- purple plague (AuAl2) in Fm-3m, (311) surface, 16.3 Å film: LDA (remark: doubtful: it includes the strain energy of another functional's geometry) surface energy per unit area 1.71 J m⁻²
- monoclinic RhCoRu₂Ni₂ in Cm, no. 8: r2SCAN+rVV10 DOS within ~0.4 eV of EF 1.165 states/eV per atom, electron spin polarization in an energy window around EF -10.34 %, largest on-site spin moment 2.033 μB
- orthorhombic TaAl₂ in Pnma, no. 62, Ti_Ta center, 1/8 substitution: r2SCAN DOS within ~0.4 eV of EF 0.368 states/eV per atom
- Nb3Ir in Pm-3n, Ge substituting for Nb, 1 in 24: HSE06 (remark: doubtful: it includes the strain energy of another functional's geometry) substitutional energy 0.42 eV
- tetragonal ordered Sn₀.₅Ge₀.₅Se₂ in P4̄2c, no. 112, neutral V_Ge center, 24 atoms per supercell: HSE06 mean radial displacement of the defect's first coordination shell (positive outward) -0.508 Å, greatest distance moved by any host atom 0.827 Å
- Hf2Ni2Si3 in P21/m, As substituting for Si (3-fold site), 1 in 12: BEEF-vdW DOS within ~0.4 eV of EF 0.424 states/eV per atom
- hexagonal InGaO3 in P63/mmc, Ni substituting for Ga, 1 in 8: r2SCAN+rVV10 substitutional energy 3.77 eV
- monoclinic AsSb₃P₂ in Cm, no. 8: rev-vdW-DF2 mean atomic volume 26.2 Å^3/atom